Calculated properties

Compound  Space group  System  Method  Remark  e²Qq/h (¹⁴N) [MHz]  Site spin magnetisation (Voronoi-cell integration) [electrons]
beta-silicon nitride  P63/m, no. 176  titanium–vacancy complex (TiSi–VN), charge -3, spin 1, on the N site with 3 Si at a mean 1.74 Å, about Cs symmetry, nucleus: N with 3 Si at 1.71 to 1.83 Å, 3.76 Å from the atom with the most spin, mean of 2 alike  r²SCAN on HSE06 geometries  the ground state is unsure  -2.22  0.021
wurtzite GaN  P63mc  vacancy of Ga, charge -1, spin 1, about Cs symmetry, nucleus: N with 3 Ga at 1.86 to 1.87 Å, 3.48 Å from the atom with the most spin, mean of 2 alike  r²SCAN on HSE06 geometries  -  -1.58  0.106
wurtzite aluminum nitride  P63mc, no. 186  carbon–vacancy complex (CN–VAl), charge -1, spin 1/2, about Cs symmetry, nucleus: N with 4 Al at 1.88 to 1.90 Å, 2.91 Å from the atom with the most spin, mean of 2 alike  r²SCAN on HSE06 geometries  this charge is never the stable one  -0.05  0.038
sinoite (disilicon dinitride oxide)  -  titanium-on-silicon substitution (TiSi), charge -1, spin 1/2, about C1 symmetry, nucleus: N with 2 Si at 1.67 Å and 1 Ti at 1.97 Å, 1.97 Å from the atom with the most spin  r²SCAN on HSE06 geometries  -  1.01  0.027